Computed values

Within r²SCAN, Hf2Ru6C in Fm-3m is found to have a shortest Ru–C bond length of 2.05 Å and a shortest Hf–Ru bond length of 2.82 Å.
Within r²SCAN+rVV10, C18H14O4S3 in #4 is found to have a shortest C–H bond length of 1.08 Å, a first-neighbor distance r(C–C) of 1.33 Å, a shortest O–S bond length of 1.45 Å and a shortest C–S bond length of 1.70 Å.
Within r²SCAN, ScRhSn in #194 is found to have a shortest Rh–Sn bond length of 2.65 Å and a first-neighbor distance r(Sc–Sc) of 3.03 Å.
OsCd2H6 in #225 was studied in r²SCAN, where its shortest Os–H bond length equals 1.69 Å and its shortest Cd–H bond length equals 2.45 Å.
Within r²SCAN+rVV10, Cs2Mg2Po3 in #12 is found to have a shortest Mg–Po bond length of 2.77 Å and a shortest Cs–Po bond length of 3.76 Å.
Within r²SCAN+rVV10, RbAgPu2S4 in #63 is found to have a shortest Ag–S bond length of 2.50 Å, a shortest Pu–S bond length of 2.79 Å and a shortest Rb–S bond length of 3.20 Å.
Within r²SCAN, Zr2CoCuZn in #11 is found to have a shortest Co–Zn bond length of 2.46 Å, a shortest Cu–Zn bond length of 2.48 Å and a shortest Zr–Co bond length of 2.59 Å.
Within r²SCAN, Cr3Rh in Pm-3n is found to have a first-neighbor distance r(Cr–Cr) of 2.37 Å and a shortest Cr–Rh bond length of 2.65 Å.
Within r²SCAN+rVV10, Ag(BF4)2 in #12 is found to have a shortest B–F bond length of 1.36 Å and a shortest Ag–F bond length of 2.07 Å.
double perovskite Cs2AgInBr6 in #225 was studied in r²SCAN+rVV10, where its shortest In–Br bond length equals 2.69 Å, its shortest Ag–Br bond length equals 2.79 Å and its shortest Cs–Br bond length equals 3.88 Å.
Within r²SCAN, VMnPtGa in #216 is found to have a shortest Mn–Pt bond length of 2.65 Å, a shortest V–Ga bond length of 2.65 Å and a shortest V–Mn bond length of 2.65 Å.
Within r²SCAN, La3Si2 in P4/mbm is found to have a first-neighbor distance r(Si–Si) of 2.44 Å and a shortest La–Si bond length of 3.23 Å.
Within r²SCAN, LaYNpO6 in #163 is found to have a shortest Np–O bond length of 2.07 Å, a shortest Y–O bond length of 2.26 Å and a shortest La–O bond length of 2.47 Å.
Within r²SCAN+rVV10, CsRb2Ge2Br7 in C2/m is found to have a shortest Ge–Br bond length of 2.60 Å, a shortest Rb–Br bond length of 3.37 Å and a shortest Cs–Br bond length of 3.86 Å.
FeNi12Pt3 in P4/mmm was studied in r²SCAN, where its shortest Fe–Ni bond length equals 2.47 Å, its first-neighbor distance r(Ni–Ni) equals 2.47 Å and its shortest Ni–Pt bond length equals 2.55 Å.
Ni2AgZn9 in #123 was studied in r²SCAN, where its shortest Ni–Zn bond length equals 2.59 Å, its first-neighbor distance r(Zn–Zn) equals 2.59 Å and its shortest Ag–Zn bond length equals 2.66 Å.